Simulation summary

Calculations on Sr₂Ni₄InSb₃ in No. 115 with r²SCAN yield a plasma energy ħω_p of 4.25 eV, an RMS Fermi velocity of 4.93 ×10⁵ m/s, an interconnect figure of merit ρλ of 14.1 ×10⁻¹⁶ Ω m², a ħω_p,min of 3.57 eV, a plasma frequency along the direction where it is highest of 4.55 eV and an electrical resistivity times electron mean free path (ρ·λ) for transport along the best axis of 12.2 ×10⁻¹⁶ Ω m².

With r²SCAN, we obtain for Mg₄RhCu in No. 97 a plasma energy ħω_p of 3.24 eV, an RMS Fermi velocity of 5.86 ×10⁵ m/s, an interconnect figure of merit ρλ of 29.3 ×10⁻¹⁶ Ω m², a ħω_p,min of 2.72 eV, a plasma frequency along the direction where it is highest of 3.46 eV and an electrical resistivity times electron mean free path (ρ·λ) for transport along the best axis of 25.7 ×10⁻¹⁶ Ω m².